At the harmonic transition-state theory on optB88-vdW//rev-vdW-DF2 level, the HCOOH* → HCO* + OH* step on acac-precovered Ir(211) (1.6 acac nm⁻²) (1.82 nm² cell, acac: acetylacetonate) (remark: the same calculation in rev-vdW-DF2 missed its lab check on clean surfaces' barriers; the layer rearranges into a lower form than its reference; the layer has a lower arrangement that the search missed; counts from the reactant's rearranged layer; the top may be too high, as its layer is in a higher form than the reactant's; the search may have missed a lower arrangement of the layer) shows a log₁₀ of the forward rate constant k_f (s⁻¹) at 200 °C of 5.1, a log₁₀ of the forward rate constant k_f (s⁻¹) at 300 °C of 6.3 and a log₁₀ of the forward rate constant k_f (s⁻¹) at 400 °C of 7.1. At the harmonic transition-state theory on r²SCAN+rVV10//rev-vdW-DF2 level, Rh(CH₃)(CO)₂* + H* -> Rh(CO)₂* + CH₄* on Rh (100) (remark: the same calculation in rev-vdW-DF2 missed its lab check on barriers; the saddle is only one stage's, and another may be higher; DFT didn't follow the whole path) shows a log10 of the forward rate constant in site⁻¹ s⁻¹ at 200 °C and unit coverages of 5.8, a log10 of the forward rate constant in site⁻¹ s⁻¹ at 300 °C and unit coverages of 7.0, a log10 of the forward rate constant in site⁻¹ s⁻¹ at 400 °C and unit coverages of 7.9 and a log10 of the reverse rate constant in s⁻¹ at 300 °C, per site at unit coverages of 5.9.